Simulation summary

| Crystal | Symmetry | Theory | Volume-specific absorption cross-section σ_abs/V of a small sphere in H₂O (400–700 nm) [μm²/μm³] | Volume-specific absorption cross-section σ_abs/V of a small sphere in H₂O (700–1350 nm) [μm²/μm³] |
|---|---|---|---|---|
| Sr2Pt3AgIn4 | P-4m2 | r2SCAN | 30 | 5.2 |